compound, case, functional, remark, result
otherwise H-covered Si(001)-2×1, "reaction Cl* + H* → HCl(g) (recombinative desorption) with one atom from each of two neighbouring top atoms that aren't dimerised (SiH-Cl and SiH-H), 2.36 nm² cell", rev-vdW-DF2//r²SCAN+rVV10, r2SCAN+rVV10 missed its lab check on barriers; a lower path may exist, ΔE‡ 1.97 eV; reverse activation energy from the adsorbed products 1.20 eV
"SiOCH, modeled as methylated amorphous SiO₂ with 2.8 Si-CH₃ and 1.4 OH per nm²", "reaction O-H* + Ge2H6 → O-GeH2(GeH3)* + H2, A = 1.45 nm² per cell", ωB97M-V//r²SCAN+rVV10, r2SCAN+rVV10 missed its lab check on barriers; one patch of a glass that a learned potential made; the slab may have a lower form, activation barrier relative to the adsorbed state 2.18 eV; saddle-point energy relative to the isolated reactants 1.69 eV
otherwise hydrogen-terminated Si(001) 2x1 surface, "reaction Si2H6(g) → SiH3* + SiH3* (dissociative adsorption; SiH3 goes to the Ge atom and SiH3 to the Si atom) at neighbouring atoms of two dimers in one row (bare Si and bare Ge), A = 2.36 nm² per surface cell", HSE06-D3(BJ)//r²SCAN+rVV10, r2SCAN+rVV10 missed its lab check on barriers, "E_a from the adsorbed state 0.37 eV; energy of the transition state above the separated reactants -0.29 eV; reverse activation energy 2.51 eV; overall barrier height, largest energy difference between any state and a later, higher one 0.37 eV"